First-principles data

r2SCAN run on Sc2Ru [I4/mmm] finished: mean Bader basin volume (Sc) = 13.6 Å³, mean Bader basin volume (Ru) = 32.4 Å³
r2SCAN + SOC run on ZrGeTe3Se [Cmc21, #36] finished: valence spin splitting = 17 meV, valence spin splitting coefficient α = 0.40 eV Å, conduction spin splitting = 8 meV